rhombohedral EuY$_4$S$_5$ (R$\bar{3}$m) by DFT (r2SCAN) => heat of formation -2.31 eV per atom
rhombohedral Te8 Tl3 U1 Y3 (#166) by r2SCAN+rVV10 => nearest-neighbour bond length d(Y–Te) 3.08 Å, nearest-neighbour bond length d(U–Te) 3.09 Å, nearest-neighbour bond length d(Tl–Te) 3.42 Å
triclinic C$_{19}$H$_{15}$O$_2$P (P$\bar{1}$) by hybrid DFT (HSE06) => calculated smallest direct gap 3.35 eV, calculated E$_{gap}$ with SO coupling 3.33 eV
orthorhombic Hf$_3$NiIr$_2$Ga$_2$Al (Amm2) by DFT (r2SCAN) => imaginary part of the interband dielectric function at 0.5 eV 24, imaginary part of the interband dielectric function at 0.75 eV 19, imaginary part of the interband dielectric function at 1 eV 27, imaginary part of the interband dielectric function at 1.25 eV 26, imaginary part of the interband dielectric function at 1.5 eV 37, imaginary part of the interband dielectric function at 2 eV 24
Sc4P3S (Pm-3m) by DFT (r2SCAN) => optical reflectivity R at 450 nm 36 %, optical reflectivity R at 550 nm 34 %, optical reflectivity R at 633 nm 33 %, optical reflectivity R at 650 nm 33 %
Cs2MnPdBr6 (Fm-3m) by hybrid DFT (HSE06) => calculated smallest direct gap 1.41 eV
CuMoC2O4NH5 (P-1) by DFT (r2SCAN) => m$_e$* (DOS) 11 m_e, effective density of states for electrons at room temperature 9.6e+20 per cm³, ΔE to next CB (same spin) 0.00 eV, effective mass of holes 17 m_e, hole DOS effective mass 11 m_e, valence band effective density of states N$_v$ at room temperature 8.9e+20 per cm³
tetragonal MoPt$_6$Au (P4/mmm) by DFT (r2SCAN) => average net Bader charge per Mo atom 1.34 e, average net Bader charge per Pt atom -0.22 e, average net Bader charge per Au atom -0.02 e